Calculated properties

Compound & Symmetry & System & Functional & Remark & Result \\
\hline
bixbyite indium(III) oxide & - & indium-site rhenium, charge +4, on the In site with 6 O at 2.13 to 2.23 Å, atom: O with 1 Re at 1.83 Å and 3 In at 2.38 to 2.49 Å, 1.8 Å from the defect & PBEsol ΔSCF on r2SCAN geometries & such values missed their lab check & O 1s core-level shift relative to the perfect crystal 2.50 eV \\
reaction Ir(Me-amd)(CO)2* → Ir(Me-amd)(CO)* + CO* on Ir(111) precovered with 1.9 Me-amd per nm² & - & 1.61 nm² cell, Me-amd: N,N'-dimethylacetamidinate & optB88-vdW//rev-vdW-DF2 & the same calculation in rev-vdW-DF2 missed its lab check on clean surfaces' barriers & reaction barrier measured from the adsorbed reactant 0.14 eV; saddle-point energy with respect to the gaseous reactant -2.97 eV; coverage-induced shift of the transition-state energy from its clean-surface value, both relative to the gas phase 0.24 eV \\
gaseous SiH4 & - & name: silane & binary-encounter-Bethe (BEB) theory on G0W0 levels//ωB97X-D3(BJ) & not checked against measurements & 200 eV total electron ionisation (EI) cross-section 3.41 Å²; 500 eV total electron ionisation (EI) cross-section 1.88 Å²; 1000 eV total electron ionisation (EI) cross-section 1.11 Å² \\
gas-phase abstraction Ru(CH2CHCH2)2(cod) + OH → Ru(cyclo[CH2CH2CHCHCH2CHCHCH])(CH2CHCH2)2 + H2O & - & cod: 1,5-cyclooctadiene & transition-state theory with Eckart tunneling on PW6B95-D3(BJ)//ωB97X-D3(BJ) & not checked against measurements; overstated, as the saddle lies below the reactants & log10(k_∞/cm³ molecule⁻¹ s⁻¹) at 100 °C -10.4; log10(k_∞/cm³ molecule⁻¹ s⁻¹) at 200 °C -10.9; log10(k_∞/cm³ molecule⁻¹ s⁻¹) at 300 °C -11.1; log10(k_∞/cm³ molecule⁻¹ s⁻¹) at 400 °C -11.3 \\
layered hexagonal (held flat) AlN with Zn on 8.33% of the cation sites and Ti on 8.33% of the cation sites & - & clamped to the wurtzite phase's (0001) plane at +1% biaxial strain, one quasi-random Al40Zn4Ti4N48 cell & DFT-LDA & not checked against measurements & unit-cell dimension a 3.151 Å; c-axis length 4.362 Å \\
rutile titanium dioxide & - & titanium-site cobalt, μ_tot(q = +1) = 2 μB, μ_tot(q = 0) = 1 μB & HSE06 hybrid DFT & one charge is never the lowest (negative U); the same atoms are lower as another defect; a real capture probably passes through an excited state; depends on the cell's size; the host also self-traps holes; from an extrapolated curve; such barriers missed their lab check, and real ones can be far lower & classical hole capture barrier at charge 0 from the configuration coordinate diagram 0.12 eV; Marcus activation energy for hole capture by the defect in charge state 0 0.10 eV \\
gas-phase ligand-exchange reaction Hf(C2H5)F3 + Zn(C2H5)2 → Hf(C2H5)2F2 + Zn(C2H5)F & - & - & collision-limit rate theory on PBE0-D3(BJ)//ωB97X-D3(BJ) & not checked against measurements; no saddle was found, and the real rate may be far lower & log10 of an upper bound on the high-pressure-limit rate coefficient in cm³ molecule⁻¹ s⁻¹ at 100 °C -25.1; log10 of an upper bound on the high-pressure-limit rate coefficient in cm³ molecule⁻¹ s⁻¹ at 200 °C -21.8; log10 of an upper bound on the high-pressure-limit rate coefficient in cm³ molecule⁻¹ s⁻¹ at 300 °C -19.6; log10 of an upper bound on the high-pressure-limit rate coefficient in cm³ molecule⁻¹ s⁻¹ at 400 °C -18.1 \\
amorphous Ga-Zn oxide (Ga:Zn = 5:1) & - & Ga atom (with a share of the trapped electrons; neighbours O at 1.84, 1.89 and 1.92 Å; nearest metal Ga at 2.45 Å; 1.56 Å from the defect) at an O vacancy (charge 0; the missing O was bonded to 2 Ga and 1 Zn; nearest metals Ga at 1.6 Å, Ga at 1.6 Å, Zn at 2.3 Å, Ga at 2.9 Å and Ga at 3.2 Å) & r2SCAN meta-GGA & such values missed their lab check; a learned potential made the glass & gallium-71 quadrupolar coupling C_Q 20.7 MHz; η (EFG) 0.49 \\
hydroxyl-terminated monoclinic HfO2(-111) with 2.3 terminal and 2.3 bridged OH per nm² & - & band of the scissor of CH2 bonded to C and S (one mode per cell) at the reacting site after the step OH* + EtSH → SEt* + H2O, lateral cell size 1.3 nm² & GGA-PBEsol & not checked against measurements; the product may have lower forms & absolute IR intensity A per cell (E-field perpendicular to the surface) 0.0 km/mol \\
the aqueous cleavage of the Si-N bond of SiF3-NHSi(CH3)3 (a cluster model of SiCN) by HF2⁻ & - & 3 further explicit waters, etchant at 1 mol/L, associative path & ωB97M-V/SMD//B3LYP-D4 & this method missed its lab check; the change with temperature is unreliable; ωB97M-V's Si-N barriers are far below those from measured etch rates & effective activation Gibbs energy at 80 °C (maximum rise above the lowest preceding minimum, reactants included) 41.9 kJ/mol; common logarithm of the transition-state theory (TST) rate per bond per second in 1 molar etchant at 80 °C 6.7 \\
an O vacancy near the interface of amorphous SiO2 on β-Ga2O3(010) & - & 0.9 Å into the β-Ga2O3 from interface 1, at a site bonded to 3 Ga & HSE06 hybrid DFT & one site in one model; this method missed its lab check & Fermi contact coupling of 69Ga at the atom carrying the most spin, charge state +1 3085.0 MHz \\
tetragonal TaP (tantalum phosphide) & No. 109 & freestanding 0.57-nm-thick (001)-oriented thin film, 4 atomic layers thick, inequivalent surfaces, Ta-terminated top covered by an ordered hydrogen overlayer at 9 atoms nm⁻², T = 300 K, current ∥ the more conductive in-plane ⟨100⟩ axis & r2SCAN meta-GGA & not checked against measurements; the relaxation wasn't fully converged; magnetic here, unlike the bulk, perhaps spuriously; functionals differ widely on its moments & ballistic conductance per width G/W at -0.2 eV relative to the Fermi level 4.03 G₀/nm; ballistic conductance per width G/W at -0.1 eV relative to the Fermi level 3.57 G₀/nm; ballistic conductance per width G/W at +0.1 eV relative to the Fermi level 3.44 G₀/nm; ballistic conductance per width G/W at +0.2 eV relative to the Fermi level 3.72 G₀/nm \\
non-crystalline In-Zn oxide of metal composition In:Zn = 1:2 & - & O atom (bonded to 2 In and 2 Zn; 2.42 Å from the defect) at an O vacancy holding one H (charge -1; as H on metal; the missing O was bonded to 4 Zn; nearest metals Zn at 1.7 Å, Zn at 1.7 Å, Zn at 1.9 Å, Zn at 2.3 Å and Zn at 3.2 Å) & LAK on r2SCAN geometries & such values missed their lab check; a learned potential made the glass; it may ionize in a larger cell; metals trap two of the electrons, and in HSE06 such forms are almost never as stable as charge +1 & NQCC C_Q for ¹⁷O 2.43 MHz \\
SiH3N(CH3)2 on the Ni-precovered (7.8 atoms nm⁻²), Ni/Si-terminated NiSi(111) surface & - & simulation cell of 1.16 nm² in the surface plane & r2SCAN+rVV10//rev-vdW-DF2 & the same calculation in rev-vdW-DF2 missed its lab check on clean surfaces; an adsorbed state may be short-lived; it may split as it lands & adsorbate binding energy (negative = attractive) -2.81 eV \\
hydroxyl-terminated α-Al2O3(0001) at a bridging OH coverage of 15.3 nm⁻² & - & C atom (in a molecule with no bond to the surface; bonded to 3 H and O; one of 3 alike) of intact adsorbed SiPh(OMe)3, at a coverage of 0.73/nm² & r2SCAN ΔSCF on r2SCAN+rVV10 geometries & its lab check passed, but had no case like this & C 1s core-level binding energy (CLBE, from the surface's pre-adsorption vacuum level, aligned to one measured peak) 291.53 eV \\
AlN (aluminum nitride) & - & nitrogen-site carbon adjacent to aluminum-site yttrium, charge +3, atom: Al with 4 N at 1.81 to 2.28 Å and 1 C at 1.99 Å, 2.0 Å from the defect & r2SCAN ΔSCF & such values missed their lab check, which had only other elements & final-state contribution to the Al 2p core-level shift relative to the perfect crystal -0.15 eV \\
V_Ge near the SiO2/Si0.5Ge0.5(001) interface with Si0.5Ge0.5 coherently strained to Si & - & 3.7 Å into Si0.5Ge0.5 from interface 1, local environment 1 Ge + 3 Si & HISS & one site in one model; the same calculation in HSE06 missed its lab check & U_eff (q = -1) 0.28 eV \\
polar dissociation of an isolated MoCl4Br molecule to MoCl4⁺ and Br⁻ by electron impact & - & - & CCSD(T)//ωB97X-D3(BJ) & not checked against measurements; some of this molecule's thresholds have a large triples correction & 0 K thermochemical limit for the reaction 6.80 eV \\
the aqueous cleavage of the Sc-O bond of Sc(OH)F(H2O)-OSc(OH)2(H2O) (a cluster model of Sc2O3) by HF with H3O⁺ & - & 3 further explicit waters, etchant at 1 mol/L, its parts already together, a path on which the metal first binds the new group & LC-ωPBE-D3(BJ)/SMD//B3LYP-D4 & this method missed its lab check; includes the metal's uptake of water; the metal may hold too few waters; forms with a further bridge, which can be much lower, were left out & Gibbs free energy of the reactant complex relative to the separated reactants at 25 °C -161.0 kJ/mol \\
Si0.5Ge0.5(100)-2×1:H (one per dimer atom) + O (6.5 per nm²) & - & recoil ejection of O from the surface, outward kick perpendicular to the surface on the O atom (1 O-Ge plus 1 O-Si surface bonds, 1.23 Å below the top atom), 1.22 nm² supercell at 0 K, one trajectory after 11.4 eV recoil & r2SCAN molecular dynamics & - & O restoring force (t = 4.67 fs) 3.96 eV/Å; O restoring force (t = 9.81 fs) 5.81 eV/Å; O restoring force (t = 14.9 fs) 4.70 eV/Å; O restoring force (t = 22.41 fs) 3.40 eV/Å; O restoring force (t = 31.24 fs) 2.39 eV/Å; O restoring force (t = 44.22 fs) 1.67 eV/Å \\
amorphous Ga-Zn oxide (Ga:Zn = 1:2) & - & O atom (of a hydroxyl; neighbours Zn at 2.01 Å (which has 4 O), Zn at 2.04 Å (4 O), Zn at 2.05 Å (4 O); H at 0.969 Å; 0.97 Å from the defect) at interstitial H (charge +1; as a hydroxyl; nearest metals Zn at 2.4 Å, Zn at 2.5 Å, Zn at 2.6 Å, Zn at 3.2 Å and Zn at 3.2 Å) & r2SCAN ΔSCF & a learned potential made the glass; without the cell's charged background, about 0.2 eV higher per unit of positive charge & O 1s core-level binding energy shift relative to the O average in the defect-free film 1.77 eV \\
amorphous In-Ga-Zn oxide (In:Ga:Zn = 1:4:1) & - & O atom (neighbours Ga at 1.88 Å (which has 4 O), Ga at 1.93 Å (4 O), In at 2.31 Å (6 O); 2.22 Å from the defect) at an O vacancy (charge +2; the missing O was bonded to 1 Ga and 2 Zn; nearest metals Ga at 2.2 Å, Zn at 2.4 Å, Zn at 2.6 Å, Ga at 3.2 Å and Ga at 3.5 Å) & LAK with a full core hole on r2SCAN geometries & such values missed their lab check; a learned potential made the glass; includes a lasting rearrangement of the glass & O K-edge onset energy relative to that of the same atom in the defect-free cell -0.47 eV; O K-edge XAS centroid shift vs. the same atom in the defect-free structure 0.20 eV \\
gaseous NbF4(OtBu) & - & name: (tert-butoxo)tetrafluoroniobium & ωB97X-D3(BJ) & - & shortest centre–ligand Nb–F bond distance 1.863 Å; longest center-to-ligand Nb–F distance 1.887 Å; d(Nb–O) 1.806 Å; smallest ∠(F–Nb–F) 86 deg; θ_max(F–Nb–F) 163 deg; minimum bond angle θ(F–Nb–O) 97 deg \\
*CHCCCHCHO → *CHCCCHCO + *H over Rh(100) & - & - & harmonic transition-state theory on optB88-vdW//rev-vdW-DF2 & the same calculation in rev-vdW-DF2 missed its lab check on barriers & log10(k_1/s⁻¹), forward step, T = 200 °C 9.3; log10(k_1/s⁻¹), forward step, T = 300 °C 10.0; log10(k_1/s⁻¹), forward step, T = 400 °C 10.4; log10 of the reverse rate coefficient in s⁻¹ per surface site at 300 °C, for unit coverages of the reacting species 5.7 \\